Simulation summary

Task: estimate the r2SCAN result for AlTa2Zn3 [P6_3/mmc].
Answer: states at the Fermi level per eV per atom of its element (Ta 5d) 0.81, states at the Fermi level per eV per atom of its element (Zn 3d) 0.021 and states at the Fermi level per eV per atom of its element (Al 3p) 0.20

Q: What does r2SCAN give for AlLaZn3 [Cmme]?
A: The states at the Fermi level per eV per atom of its element (La 5d) is 1.27, the states at the Fermi level per eV per atom of its element (La 4f) is 0.078, the states at the Fermi level per eV per atom of its element (Zn 3d) is 0.014 and the states at the Fermi level per eV per atom of its element (Al 3p) is 0.30.

Task: estimate the r2SCAN result for Pd5SiZr [P4/mmm].
Answer: states at the Fermi level per eV per atom of its element (Zr 4d) 0.24, states at the Fermi level per eV per atom of its element (Pd 4d) 0.13 and states at the Fermi level per eV per atom of its element (Si 3p) 0.40

Task: estimate the r2SCAN result for La3Ni7Ru2 [R-3m].
Answer: states at the Fermi level per eV per atom of its element (La 5d) 0.28, states at the Fermi level per eV per atom of its element (La 4f) 0.030, states at the Fermi level per eV per atom of its element (Ni 3d) 0.50 and states at the Fermi level per eV per atom of its element (Ru 4d) 0.54

Q: What does r2SCAN give for Ge3Ir4La2Li [P-4m2]?
A: The states at the Fermi level per eV per atom of its element (La 5d) is 0.57, the states at the Fermi level per eV per atom of its element (La 4f) is 0.079, the states at the Fermi level per eV per atom of its element (Ir 5d) is 0.41, the states at the Fermi level per eV per atom of its element (Ge 4s) is 0.049 and the states at the Fermi level per eV per atom of its element (Ge 4p) is 0.38.

Q: What does r2SCAN give for Co3CrNb2 [R-3m]?
A: The states at the Fermi level per eV per atom of its element (Nb 4d) is 0.89, the states at the Fermi level per eV per atom of its element (Cr 3d) is 0.82 and the states at the Fermi level per eV per atom of its element (Co 3d) is 0.87.

Q: What does r2SCAN give for Ca2CuSr3 [Immm]?
A: The states at the Fermi level per eV per atom of its element (Sr 4d) is 0.73, the states at the Fermi level per eV per atom of its element (Ca 3d) is 0.69 and the states at the Fermi level per eV per atom of its element (Cu 3d) is 0.026.

Task: estimate the r2SCAN result for La2Pt4Sb3Sn [P-4m2].
Answer: states at the Fermi level per eV per atom of its element (Sb 5p) 0.33

Q: What does r2SCAN give for Al2AuCu2PtSc2 [P-4m2]?
A: The states at the Fermi level per eV per atom of its element (Sc 3d) is 0.82, the states at the Fermi level per eV per atom of its element (Pt 5d) is 0.28, the states at the Fermi level per eV per atom of its element (Cu 3d) is 0.15, the states at the Fermi level per eV per atom of its element (Au 5d) is 0.11 and the states at the Fermi level per eV per atom of its element (Al 3p) is 0.44.

Q: What does r2SCAN give for CoGa3Y8 [P6_3mc]?
A: The states at the Fermi level per eV per atom of its element (Y 4d) is 0.062, the states at the Fermi level per eV per atom of its element (Co 3d) is 0.040, the states at the Fermi level per eV per atom of its element (Ga 4s) is 0.002 and the states at the Fermi level per eV per atom of its element (Ga 4p) is 0.026.

Q: What does r2SCAN give for Cu2GaS3 [Cc]?
A: The states at the Fermi level per eV per atom of its element (Cu 3d) is 0.65, the states at the Fermi level per eV per atom of its element (Ga 4s) is 0.009, the states at the Fermi level per eV per atom of its element (Ga 4p) is 0.040 and the states at the Fermi level per eV per atom of its element (S 3p) is 0.50.

Q: What does r2SCAN give for As2CePd3 [C2/m]?
A: The states at the Fermi level per eV per atom of its element (Ce 5d) is 0.45, the states at the Fermi level per eV per atom of its element (Ce 4f) is 0.46, the states at the Fermi level per eV per atom of its element (Pd 4d) is 0.31, the states at the Fermi level per eV per atom of its element (As 4s) is 0.023 and the states at the Fermi level per eV per atom of its element (As 4p) is 0.40.

Task: estimate the r2SCAN result for NbPd12V3 [P4/mmm].
Answer: states at the Fermi level per eV per atom of its element (Nb 4d) 0.56, states at the Fermi level per eV per atom of its element (V 3d) 1.15 and states at the Fermi level per eV per atom of its element (Pd 4d) 0.16

Task: estimate the r2SCAN result for Se2Ti6Zn [P-62m].
Answer: states at the Fermi level per eV per atom of its element (Ti 3d) 0.53, states at the Fermi level per eV per atom of its element (Zn 3d) 0.020 and states at the Fermi level per eV per atom of its element (Se 4p) 0.038

Task: estimate the r2SCAN result for Ag5Li5Sr2 [Pmmm].
Answer: states at the Fermi level per eV per atom of its element (Sr 4d) 0.66 and states at the Fermi level per eV per atom of its element (Ag 4d) 0.026

Task: estimate the r2SCAN result for ZrNiPt2 [I4/mmm].
Answer: states at the Fermi level per eV per atom of its element (Zr 4d) 0.33, states at the Fermi level per eV per atom of its element (Ni 3d) 0.61 and states at the Fermi level per eV per atom of its element (Pt 5d) 0.26